Calculated properties

| Formula | Case | Functional | Remark | Result |
|---|---|---|---|---|
| clean (110) facet of Mo | reaction [C6H5N]H* + MoOF4 → [C6H5N]MoOF3* + HF at a full inhibitor layer of aniline (bound by aniline → C6H6N* + ½ H2; 2.6 per nm²), 1.54 nm² cell | optB88-vdW//r2SCAN+rVV10 | not checked against measurements; its electronic state is in doubt; the adsorbed precursor is ionized, so this holds only at about one per cell | transition-state energy relative to the adsorbed state 1.97 eV |
| dried amorphous SiO2, with strained, exposed Si and 1.4 free OH per nm² | reaction AsH3 → AsH2* + H* (with the H going to the surface's O, opening one of the surface's Si-O bonds), 1.45 nm² cell | ωB97M-V//r2SCAN+rVV10 | r2SCAN+rVV10 missed its lab check on barriers; one patch of a glass that a learned potential made; the slab has a lower form | transition-state energy relative to the adsorbed state 1.23 eV; apparent barrier (transition state vs. separated reactants) 0.87 eV |
| otherwise clean silicon (001) surface with 2×1 periodicity and a single phosphorus atom immediately below the reaction site | reaction BH2* → BH* + H* (decomposition of an adsorbed fragment; the group's H moves to a surface Si atom that is three or more bonds from its site, and its B atom bonds to a surface Si atom that is two bonds from its site) at the two atoms of one dimer (Si-BH2 and Si-H), 2.36 nm² cell | RPBE//r2SCAN+rVV10 | r2SCAN+rVV10 missed its lab check on barriers; its electronic state is in doubt; the surface rearranged as it relaxed | activation energy E_a 1.23 eV; reverse barrier 1.09 eV |
| hydroxylated m-ZrO₂(1̄11), bridging OH coverage 4.5 nm⁻² | reaction O-H* + MoO2Br2 → O-MoO2Br* + HBr, 1.33 nm² cell | r2SCAN+rVV10 | this method missed its lab check on barriers; includes a rearrangement of the surface; the adsorbed molecule has a nearly broken bond | transition-state energy relative to the adsorbed state 0.61 eV |
| amorphous Al₂O₃ with 7.2 OH/nm² | reaction [C2H3O2]* + Ru(EtCp)2 → EtCp* + [C2H3O2]Ru(EtCp)* (Ru(EtCp)2 = bis(ethylcyclopentadienyl)ruthenium) at a full inhibitor layer of acetic acid (bound by AcOH + OH* → C2H3O2* + H2O; 5.4 per nm²), 1.11 nm² cell | ωB97M-V//r2SCAN+rVV10 | not checked against measurements; crowded by its periodic images; from a constrained structure, not a true saddle; one patch of a glass that a learned potential made; the reference layer relaxed to a lower form; the slab has a lower form | transition-state energy relative to the adsorbed state 5.28 eV |
| Ge(100)-(2×1) with mixed OH/H termination, one OH and one H on every dimer, all OH on a common side of the row | etch step (*Ge)2(*GeH)Ge(OH) + HF(g) + H2O(g) → (*Ge)2(*GeH)GeF + H2O(g) + H2O(g) (HF replacing OH, with H2O as the proton's relay), at a site where one Ge atom starts bonded to O at 1.80, Ge at 2.44, Ge at 2.45, Ge at 2.51 Å, 1.28 nm² cell | rev-vdW-DF2//r2SCAN+rVV10 | r2SCAN+rVV10 missed its lab check on barriers | intrinsic barrier from the adsorbed state 0.45 eV; energy of the transition state relative to the isolated reactants -0.90 eV; activation energy of the reverse reaction, measured from the adsorbed products 0.21 eV; overall barrier height with desorption, max(E_j − E_i) for state j after state i 1.07 eV |
| (0001)-oriented rhenium with a clean surface | etch step SF6(g) → 3 F (each on 1 Re) + SF3 (near the surface, with no covalent bond to it), where the SF3 is held as a cation (SF6 breaking its S-F bond), 1.05 nm² cell | r2SCAN+rVV10 | not checked against measurements | intrinsic barrier from the adsorbed state 0.23 eV; energy of the transition state relative to the isolated reactants -0.09 eV; reverse barrier 2.73 eV; overall activation energy, taken as the largest climb from any state to a later one 0.23 eV |
| amorphous HfO2 with 6.7 OH per nm² | reaction O-H* + Hf(OtBu)4 → O-Hf(OtBu)3* + tBuOH (Hf(OtBu)4 = tetrakis(tert-butoxo)hafnium), 2.39 nm² cell | r2SCAN+rVV10 | this method missed its lab check on barriers; one patch of a glass that a learned potential made | transition-state energy relative to the adsorbed state 0.43 eV; apparent barrier (transition state vs. separated reactants) -2.08 eV |